First-principles data

Crystal, Symmetry, Functional, Result
monoclinic C8H6CaO5, P21/c, r²SCAN+rVV10, in-plane m_e* 14 m₀; electron DOS mass m_de 11 m₀; effective density of states in the conduction band at 300 K 9.8e+20 per cm³; energy distance from the lowest conduction band to the next 0.00 eV; effective mass of a hole (m*_h) 17 m₀; m_h* (∥ layers) 24 m₀
UTeO5, Pbcm, r²SCAN+rVV10, in-plane m_e* 21 m₀; electron DOS mass m_de 34 m₀; effective density of states in the conduction band at 300 K 5.1e+21 per cm³; energy distance from the lowest conduction band to the next 0.00 eV; effective mass of a hole (m*_h) 2.3 m₀; m_h* (∥ layers) 2.2 m₀
orthorhombic SrAu2SnS4, I222, r²SCAN+rVV10, in-plane m_e* 0.36 m₀; electron DOS mass m_de 0.41 m₀; effective density of states in the conduction band at 300 K 6.6e+18 per cm³; energy distance from the lowest conduction band to the next 1.21 eV; effective mass of a hole (m*_h) 0.60 m₀; m_h* (∥ layers) 0.87 m₀
orthorhombic YTeI, Pmmn, r²SCAN+rVV10, in-plane m_e* 0.65 m₀; electron DOS mass m_de 1.5 m₀; effective density of states in the conduction band at 300 K 4.6e+19 per cm³; energy distance from the lowest conduction band to the next 0.00 eV; effective mass of a hole (m*_h) 0.56 m₀; m_h* (∥ layers) 0.37 m₀
Hg2TcBr8, C2/m, r²SCAN+rVV10, in-plane m_e* 18 m₀; electron DOS mass m_de 11 m₀; effective density of states in the conduction band at 300 K 9.6e+20 per cm³; gap to the next-higher conduction band in the same spin channel 0.00 eV; effective mass of a hole (m*_h) 3.1 m₀; m_h* (∥ layers) 6.3 m₀
triclinic C14H7N4O12Rb, P-1, r²SCAN+rVV10, in-plane m_e* 13 m₀; electron DOS mass m_de 9.8 m₀; effective density of states in the conduction band at 300 K 7.7e+20 per cm³; energy distance from the lowest conduction band to the next 0.01 eV; effective mass of a hole (m*_h) 36 m₀; valence-band density-of-states effective mass 14 m₀
monoclinic Sc(NH3)(NH2)F2, P21/c, r²SCAN+rVV10, in-plane m_e* 8.7 m₀; electron DOS mass m_de 8.5 m₀; effective density of states in the conduction band at 300 K 6.2e+20 per cm³; energy distance from the lowest conduction band to the next 0.00 eV; effective mass of a hole (m*_h) 7.9 m₀; m_h* (∥ layers) 5.6 m₀
orthorhombic GeSe, Cmcm, r²SCAN+rVV10, in-plane m_e* 1.4 m₀; electron DOS mass m_de 0.90 m₀; effective density of states in the conduction band at 300 K 2.1e+19 per cm³; energy distance from the lowest conduction band to the next 0.96 eV; effective mass of a hole (m*_h) 0.12 m₀; m_h* (∥ layers) 0.086 m₀